Within SCAN+rVV10, BaSr2V3O9 in P-3m1 (remark: doubtful: it includes the strain energy of another functional's geometry) is found to have a BaVO3–SrVO3 mixing energy (Pm-3m endmembers as reference) of 12.62 meV per atom.